Ca2NbN3 [C2/c], (100) surface, 9.2 Å film by PBEsol => surface formation energy 1.28 J/m²